Simulation summary

## CrNbCN in P4/mmm, no. 123, +2.4% biaxial strain in the (001) plane
GGA-PBEsol results
magnetization M: 0.0 μB/atom

## BaPd2 in P6/mmm, no. 191
r²SCAN results
V/N: 26 A^3/atom

## MgZnSi in P63/mmc, no. 194
PET-OMat-S (machine-learned potential) results
formation energy from the elements: 0.0 eV per atom

## Y2InGaC2O2 in P3m1, no. 156
SevenNet-0+D3(BJ) (machine-learned potential) results
second-order elastic constant C44: 29.10 GPa
Poisson's ratio (Voigt–Reuss–Hill average): 0.363
aggregate compressional wave velocity V_P: 5.988 km s⁻¹
v_t (polycrystal): 2.777 km s⁻¹
elastic Debye temperature θ_D: 380.0 K

## Cu2ZnSnS4 in I-4
HSE results
theoretical direct band gap: 1.484 eV

## Ga3N2P in Cmc21, no. 36
mBJ results
theoretical direct band gap: 2.934 eV

## MgPb3Se3Te in Pmm2, no. 25
LDA results
remark: doubtful: the gap is so narrow that the bands may be crossed or inverted
theoretical band-gap energy: 0.1 eV

## CrAl in Fd-3m, no. 227, +3% biaxial strain in the (110) plane, other dimensions held
HISS results
magnetization M: 0.0 μB/atom

## Cs2Ca2PAs in P21/m, no. 11
HSE results
relative energy vs. P4mm ordering: -0.604 meV per atom

## Pb2CdSnS4 in P4mm, no. 99
LDA results
remark: doubtful: it includes the strain energy of another functional's geometry
formation energy from the elements: -0.5 eV per atom

## NaHgS in C2/m, on the lattice of NaHgSe
DSH results
theoretical direct band gap: 3.005 eV

## PbMgSn3Se2Te3 in Amm2, no. 38, -1% biaxial strain in the (001) plane
r²SCAN results
remark: doubtful
strain-induced change in total energy: 2.487 meV per atom

## Ca3AsBrCl2 in P4/mmm, no. 123
r²SCAN results
formation energy from the elements: -2.2 eV per atom

## V2MnSn5Si in C2, no. 5, +3.6% biaxial strain in the (001) plane, other dimensions held
r²SCAN results
magnetization M: 0.8 μB/atom

## Hg4SSe2Te in P4mm, no. 99
mTASK results
density of states within about 0.2 eV of the Fermi energy: 0.466 states/eV per atom

## Gd2Ni8SnGe in Immm, no. 71
GGA-PBEsol results
density of states within about 0.4 eV of the Fermi energy: 0.733 states/eV per atom
spin polarization near the Fermi level: 0.67 %
highest spin moment of any atom: 6.955 μB

## BaY2Se3 in P-3m1, no. 164, P3m1 order with 17% unlike pairs
TM results
remark: doubtful: it includes the strain energy of another functional's geometry
formation energy from the elements: -1.9 eV per atom

## La2TiN2Se2 in I4/mmm, on the lattice of La2ZrN2Se2
HSE results
theoretical direct band gap: 0.959 eV

## Ca3PClBr2 in P4/mmm, no. 123, on the lattice of Ca3AsClBr2
HSE results
average nearest-neighbor distance: 2.925 Å
⟨d⟩ from the P site to its 6 NNs: 2.944 Å

## C4H5N2O3P in P21/c
M05-2X results
theoretical direct band gap: 7.282 eV

## Na2RbAsF6 in Fm-3m
r²SCAN results
V/N: 19 A^3/atom

## Ag3AsO3 in R3c, no. 161
GGA-PBEsol results
remark: without LO-TO splitting
highest phonon wavenumber at q = 0 (without LO–TO splitting): 667 1/cm

## Ti3Fe2Pd in P4/mmm, no. 123
EAM (force field) results
remark: without LO-TO splitting
highest phonon wavenumber at q = 0 (without LO–TO splitting): 264 1/cm

## TcPt3O6 in Cmmm, no. 65, -1.5% biaxial strain in the (010) plane
vdW-DF3-opt1 results
density of states within about 0.2 eV of the Fermi energy: 0.498 states/eV per atom
strain-induced change in total energy: 5.534 meV per atom
half-trace of the in-plane stress tensor (compression negative): -4.735 GPa